Compound, Space group, Functional, Result
AuAgScCa, P4mm, r²SCAN, elastic stiffness C11 95.1 GPa; elastic stiffness C12 54.9 GPa; elastic stiffness C13 48.0 GPa; elastic stiffness C33 99.0 GPa; elastic stiffness C44 25.0 GPa; elastic stiffness C66 31.8 GPa
C12H4N2S2, P-1, r²SCAN+rVV10, elastic stiffness C11 19.1 GPa; elastic stiffness C12 9.3 GPa; elastic stiffness C13 4.4 GPa; elastic stiffness C22 23.5 GPa; elastic stiffness C23 4.6 GPa; elastic stiffness C33 41.6 GPa
CrIn2SrF8, P-1, r²SCAN+U, elastic stiffness C11 35.7 GPa; elastic stiffness C12 22.4 GPa; elastic stiffness C13 34.0 GPa; elastic stiffness C22 67.4 GPa; elastic stiffness C23 46.4 GPa; elastic stiffness C33 143 GPa
IrFe4V, C2/m, r²SCAN, elastic stiffness C11 281 GPa; elastic stiffness C12 139 GPa; elastic stiffness C13 121 GPa; elastic stiffness C22 291 GPa; elastic stiffness C23 138 GPa; elastic stiffness C33 318 GPa
InTeI, P21/c, r²SCAN+rVV10, elastic stiffness C46 -5.0 GPa
Rh2CaSiP, I4mm, r²SCAN, elastic stiffness C11 233 GPa; elastic stiffness C12 94.3 GPa; elastic stiffness C13 91.9 GPa; elastic stiffness C33 206 GPa; elastic stiffness C44 83.3 GPa; elastic stiffness C66 115 GPa
Al2GaLa2, C2/m, r²SCAN, elastic stiffness C44 52.7 GPa; elastic stiffness C55 25.4 GPa; elastic stiffness C66 37.1 GPa; elastic stiffness C15 -17.4 GPa; elastic stiffness C25 -1.4 GPa; elastic stiffness C35 -22.2 GPa
Sc3HfZr2N6, C2/m, r²SCAN, elastic stiffness C11 475 GPa; elastic stiffness C12 116 GPa; elastic stiffness C13 126 GPa; elastic stiffness C22 477 GPa; elastic stiffness C23 127 GPa; elastic stiffness C33 458 GPa
CaIn5, Cmmm, r²SCAN, elastic stiffness C44 18.0 GPa; elastic stiffness C55 15.5 GPa; elastic stiffness C66 18.2 GPa
Rh4Pt2In2B, I4/mmm, r²SCAN, elastic stiffness C11 330 GPa; elastic stiffness C12 138 GPa; elastic stiffness C13 181 GPa; elastic stiffness C33 301 GPa; elastic stiffness C44 88.9 GPa; elastic stiffness C66 68.4 GPa
CaSr3, P4/mmm, r²SCAN, elastic stiffness C11 22.9 GPa; elastic stiffness C12 3.5 GPa; elastic stiffness C13 11.2 GPa; elastic stiffness C33 16.7 GPa; elastic stiffness C44 9.5 GPa; elastic stiffness C66 2.8 GPa
Rh8Ni, I4/mmm, r²SCAN, elastic stiffness C11 485 GPa; elastic stiffness C12 132 GPa; elastic stiffness C13 199 GPa; elastic stiffness C33 417 GPa; elastic stiffness C44 178 GPa; elastic stiffness C66 109 GPa
Rb2Co(SeO4)2·6H2O, P21/c, r²SCAN+U, elastic stiffness C44 8.8 GPa; elastic stiffness C55 13.4 GPa; elastic stiffness C66 5.7 GPa; elastic stiffness C15 -5.2 GPa; elastic stiffness C25 1.3 GPa; elastic stiffness C35 -2.3 GPa
Mo8Fe, I4/mmm, r²SCAN, elastic stiffness C11 428 GPa; elastic stiffness C12 170 GPa; elastic stiffness C13 161 GPa; elastic stiffness C33 450 GPa; elastic stiffness C44 107 GPa; elastic stiffness C66 103 GPa
C10H8F3NO, P-1, r²SCAN+rVV10, elastic stiffness C44 4.0 GPa; elastic stiffness C55 7.3 GPa; elastic stiffness C66 8.6 GPa; elastic stiffness C14 0.8 GPa; elastic stiffness C15 -0.1 GPa; elastic stiffness C16 -5.7 GPa
MoV2Si, Ama2, r²SCAN, elastic stiffness C44 149 GPa; elastic stiffness C55 121 GPa; elastic stiffness C66 124 GPa
Sc3TiFe8, R3m, r²SCAN, elastic stiffness C11 247 GPa; elastic stiffness C12 83.9 GPa; elastic stiffness C13 76.5 GPa; elastic stiffness C33 255 GPa; elastic stiffness C44 73.9 GPa; elastic stiffness C14 -10.5 GPa
CuGaCOCl4, P-1, r²SCAN+rVV10, elastic stiffness C44 6.9 GPa; elastic stiffness C55 1.8 GPa; elastic stiffness C66 3.5 GPa; elastic stiffness C14 -1.0 GPa; elastic stiffness C15 0.4 GPa; elastic stiffness C16 -0.5 GPa
Ca2TiTaO6, C2/m, r²SCAN+U, elastic stiffness C44 74.5 GPa; elastic stiffness C55 112 GPa; elastic stiffness C66 60.3 GPa; elastic stiffness C15 20.7 GPa; elastic stiffness C25 -27.2 GPa; elastic stiffness C35 -9.3 GPa
Ni3(SeO3)3·H2O, P-1, r²SCAN+U, elastic stiffness C44 28.3 GPa; elastic stiffness C55 34.5 GPa; elastic stiffness C66 29.7 GPa; elastic stiffness C14 -1.2 GPa; elastic stiffness C15 1.7 GPa; elastic stiffness C16 -4.6 GPa
BaMgBiH, P3m1, r²SCAN+rVV10, elastic stiffness C11 83.7 GPa; elastic stiffness C12 27.0 GPa; elastic stiffness C13 18.1 GPa; elastic stiffness C33 40.3 GPa; elastic stiffness C44 28.5 GPa; elastic stiffness C14 -10.0 GPa
diiron boride, Fddd, r²SCAN, elastic stiffness C11 430 GPa; elastic stiffness C12 151 GPa; elastic stiffness C13 119 GPa; elastic stiffness C22 410 GPa; elastic stiffness C23 151 GPa; elastic stiffness C33 432 GPa
Mg2Zr2Zn, I4/mmm, r²SCAN, elastic stiffness C11 101 GPa; elastic stiffness C12 55.5 GPa; elastic stiffness C13 51.3 GPa; elastic stiffness C33 82.6 GPa; elastic stiffness C44 61.9 GPa; elastic stiffness C66 38.9 GPa
AuGe13Si17P, Pm, r²SCAN, elastic stiffness C44 36.8 GPa; elastic stiffness C55 70.6 GPa; elastic stiffness C66 67.4 GPa; elastic stiffness C15 -2.9 GPa; elastic stiffness C25 -0.1 GPa; elastic stiffness C35 -3.3 GPa
Na3TeF, Pm-3m, r²SCAN, elastic stiffness C11 65.2 GPa; elastic stiffness C12 16.9 GPa; elastic stiffness C44 23.3 GPa
TiTaAl6, P4/mmm, r²SCAN, elastic stiffness C11 241 GPa; elastic stiffness C12 99.0 GPa; elastic stiffness C13 52.0 GPa; elastic stiffness C33 270 GPa; elastic stiffness C44 114 GPa; elastic stiffness C66 148 GPa
Fe5V3, Cmmm, r²SCAN, elastic stiffness C44 84.9 GPa; elastic stiffness C55 108 GPa; elastic stiffness C66 111 GPa
La2SiO4Se, Pbcm, r²SCAN, elastic stiffness C11 200 GPa; elastic stiffness C12 76.5 GPa; elastic stiffness C13 52.8 GPa; elastic stiffness C22 166 GPa; elastic stiffness C23 66.6 GPa; elastic stiffness C33 178 GPa
rhombohedral lanthanum oxyfluoride, -, r²SCAN, elastic stiffness C11 192 GPa; elastic stiffness C12 86.3 GPa; elastic stiffness C13 83.5 GPa; elastic stiffness C33 181 GPa; elastic stiffness C44 56.8 GPa; elastic stiffness C14 8.0 GPa
SrCaMg2Ag4, R-3m, r²SCAN, elastic stiffness C11 79.0 GPa; elastic stiffness C12 39.2 GPa; elastic stiffness C13 21.7 GPa; elastic stiffness C33 37.7 GPa; elastic stiffness C44 16.5 GPa; elastic stiffness C14 -2.9 GPa
Mn3O5F, C2/m, r²SCAN+U, elastic stiffness C44 79.4 GPa; elastic stiffness C55 107 GPa; elastic stiffness C66 71.5 GPa; elastic stiffness C15 13.0 GPa; elastic stiffness C25 45.2 GPa; elastic stiffness C35 2.6 GPa
Sn2SrBa2Sb4, C2/m, r²SCAN+rVV10, elastic stiffness C46 -3.5 GPa